DFT results

ordered Cs0.5Na0.5Cl in #63 by GGA-PBEsol → bulk modulus 19 GPa